First-principles data

* orthorhombic Ga2SSe2 (Imm2): HSE06 computed E_g (direct) 2.48 eV, computed E_g (with SOC) 2.44 eV
* Li2CaTiO4 (I-42m): HSE06 computed E_g (direct) 6.25 eV
* monoclinic CrO5V2 (C2/c): HSE06 computed E_g (direct) 2.44 eV, density 4.83 g/cm³, energy above the convex hull of competing phases -3 meV atom⁻¹
* orthorhombic Cu2GeSe4Sr (Ama2): HSE06 computed E_g (direct) 1.86 eV, computed E_g (with SOC) 1.71 eV
* hexagonal CdCsP (P63/mmc): HSE06 computed E_g (direct) 0.98 eV, computed E_g (with SOC) 0.96 eV
* CuV2O6 (P-1): r2SCANh computed E_g (direct) 3.08 eV, density 3.93 g/cm³, energy above the convex hull of competing phases -4 meV atom⁻¹
* ZnSnSbP (Cc): HSE06 computed E_g (direct) 0.93 eV, computed E_g (with SOC) 0.85 eV
* triclinic HO5PSn (P-1): HSE06 computed E_g (direct) 5.28 eV, density 4.11 g/cm³, energy above the convex hull of competing phases 6 meV atom⁻¹
* Hg2ZnSe3 (Cc): HSE06 computed E_g (direct) 0.57 eV
* tetragonal Ba3Hf2O7 (I4/mmm): HSE06 computed E_g (direct) 5.29 eV
* orthorhombic Ca2Li3O6Sb (Fddd): HSE06 computed E_g (direct) 5.14 eV, density 3.77 g/cm³, energy above the convex hull of competing phases 29 meV atom⁻¹
* monoclinic AlGa2InO6 (Cm): HSE06 computed E_g (direct) 4.11 eV, computed E_g (with SOC) 4.02 eV